Calculated properties

compound & symmetry & case & functional & remark & surface energy γ [J m-2] \\
\hline
(111) L12 MnPt3 surface & Pm-3m, cubic & 4.5 Å slab & PBEsol & - & 2.01 \\
(100) ordered Hf0.5Ti0.5O2 surface & Pmma, orthorhombic & 5.8 Å slab & r2SCAN & - & 1.04 \\
Co2NiSi6 (cobalt nickel silicide) & P-3m1, trigonal & (10-10) surface plane, 9.8 Å slab & PBE & doubtful: it includes the strain energy of another functional's geometry & 1.81 \\
CaSc2ZrO6 (calcium scandium zirconium oxide) & P2_1/c, monoclinic & (010) surface plane, 7.7 Å slab & PET-OMat-S (machine-learned potential) & - & 0.74 \\